DFT results

Compound	System	Theory	Remark	Activation barrier from the separately adsorbed reactants [eV]	Reverse activation barrier from the separately adsorbed products [eV]	Energy of the transition state less that on the clean surface, both relative to the gas [eV]
CoCl$_{2}$* + H* → CoCl* + HCl* reaction on Al/Co-terminated CoAl(110) predosed to 6.6 H per nm²	0.91 nm² cell	r²SCAN+rVV10//rev-vdW-DF2	the same calculation in rev-vdW-DF2 missed its lab check on clean surfaces' barriers; the energy of spin polarization is rev-vdW-DF2's; only an estimate, as no saddle converged; the slab's lower magnetic state isn't used	1.43	0.06	-0.48